rev-vdW-DF2 predicts that solid Re(C5H4NO)(CO)4 (C5H4NO has SMILES [O-]C=C1C=CC=N1) (molecular crystal, space group P21/c, 4 formula units per primitive cell) has a Re-C bond length (avg.) of 1.968 Å, a Re-O bond length (avg.) of 2.172 Å, a Re-N bond length (avg.) of 2.151 Å, a minimum intermolecular O–H distance of 2.42 Å, a minimum intermolecular O–C distance of 3.12 Å and a shortest intermolecular C···C distance of 3.43 Å.